DFT results

- iridium silicide (IrSi2), (111)-cut slab, about 10 Å thick: BLYP E_vac − EF 4.59 eV
- pyrite IrO2, substitutional In impurity at the Ir site, 1 in 8: PBEsol substitutional energy -1.27 eV
- ordered InP0.8Sb0.2(100) surface in I-4m2, 6.4 Å film: optB88-vdW (remark: doubtful: the gap is so narrow that the bands may be crossed or inverted) theoretical direct band gap 0.600 eV
- Au(001) surface in Fm-3m, 10.3 Å film: r2SCAN E_vac − EF 5.04 eV; vs experimental value: work function 5.47 eV (fcc, single crystal, (001) face)
- β-Si3N4 in P63/m, (0001) surface, 4.4 Å film: PET-MAD-S 1.6 (machine-learned potential) surface energy 3.12 J/m2; vs experimental value: Si3N4 (phase not stated): mean surface energy 1.8 J/m² (clean powder)
- ordered Hf0.5Zr0.5SnS4 in Pm, 2D slab, 2 layers: optB88-vdW electron band mass 0.64 m0
- intermetallic Sc3Cu2Ru in P-3m1: PBE isotropic aggregate VP 5.263 km/s, shear sound speed (polycrystalline) 2.730 km/s, elastic Debye temperature θD 353.4 K
- lithium magnesium arsenide (LiMgAs) in P4/nmm, (100) surface, 5.9 Å film: PBE+D3(BJ) (remark: doubtful: it includes the strain energy of another functional's geometry) surface energy 1.23 J/m2